Computed values

Task: estimate the MACE-MPA-0 (machine-learned potential) result for the point defect In(Al)^{×} (site 2 of 2) in Al2InSb3 in P3m1 (24-atom cell, from the pure elements).
Answer: defect formation enthalpy ΔHf 0.11 eV

Task: estimate the PET-OMat-S (machine-learned potential) result for the point defect V(Si)^{×} (next to 4 Sn) in Sn2SiGe3 in P3m1 (36-atom cell, from the pure elements).
Answer: defect formation enthalpy ΔHf 1.27 eV

Q: What does PET-OMat-S+D3(BJ) (machine-learned potential) give for the point defect V(Sb)^{×} in Ga3PAsSb in Imm2 (30-atom cell, from the pure elements)?
A: The defect formation enthalpy ΔHf is 1.51 eV.

Task: estimate the LDA result for the point defect Ga(i)^{×} in Al3GaN4 in P3m1 (under +3% of biaxial strain in the (0001) plane, 32-atom cell, from the pure elements) (remark: doubtful: it includes the strain energy of another functional's geometry).
Answer: defect formation enthalpy ΔHf 7.98 eV

Task: estimate the LDA result for the point defect V(C)^{×} (site 1 of 3) in Si2CGe in P3m1 (36-atom cell, from the pure elements) (remark: doubtful: it includes the strain energy of another functional's geometry).
Answer: defect formation enthalpy ΔHf 0.56 eV

Q: What does r2SCAN give for the point defect V(Cd)^{×} in Al4Cd in R-3m (35-atom cell, Cd-rich) (remark: doubtful: it includes the strain energy of another functional's geometry)?
A: The defect formation enthalpy ΔHf is -0.14 eV.

Task: estimate the PET-OMat-S (machine-learned potential) result for a neutral Si vacancy (site 1 of 2) in SnSi6Ge7 in R3 (28-atom cell, from the pure elements).
Answer: defect formation enthalpy ΔHf 2.43 eV

Q: What does r2SCAN+D3(BJ) give for the point defect Nb(W)^{×} (next to 3 S and 3 Se) in WNbS3Se in P1 (24-atom cell, from the pure elements)?
A: The defect formation enthalpy ΔHf is -0.91 eV.

Q: What does PET-OMat-S (machine-learned potential) give for the point defect Si(Ti)^{×} (site 3 of 3) in Ti3TaSi3Ge in Pmm2 (32-atom cell, from the pure elements)?
A: The defect formation enthalpy ΔHf is 1.55 eV.

Q: What does r2SCAN+D3(BJ) give for the point defect V(N)^{×} in ZrNI in R-3m (24-atom cell, from the pure elements)?
A: The defect formation enthalpy ΔHf is 3.54 eV.

Q: What does PET-OMAD-S (machine-learned potential) give for the point defect Ga(Al)^{×} (site 8 of 8) in Al11Ga in Amm2 (36-atom cell, Ga-rich)?
A: The defect formation enthalpy ΔHf is 0.04 eV.

Q: What does PBE give for the point defect Se(Mg)^{×} in CdMgSe2 in P3m1 (36-atom cell, from the pure elements)?
A: The defect formation enthalpy ΔHf is 4.06 eV.

Task: estimate the SevenNet-0 (machine-learned potential) result for the point defect V(Si)^{×} in Ni2Sr2SiGe in Pmm2 (24-atom cell, from the pure elements).
Answer: defect formation enthalpy ΔHf 1.97 eV

Task: estimate the PBE result for the point defect V(Cd)^{×} (site 2 of 2) in ZnCd2S3 in Cmc2_1 (24-atom cell, from the pure elements).
Answer: defect formation enthalpy ΔHf 3.87 eV

Task: estimate the PET-OMAD-S (machine-learned potential) result for the point defect V(Ca)^{×} in C15 Ir2Ca (24-atom cell, Ca-rich).
Answer: defect formation enthalpy ΔHf 3.85 eV

Task: estimate the vdW-DF-cx result for a neutral Mg-on-Fe antisite in MgFe2O4 in I41/amd (28-atom cell, from the pure elements) (remark: doubtful: it includes the strain energy of another functional's geometry).
Answer: defect formation enthalpy ΔHf -3.30 eV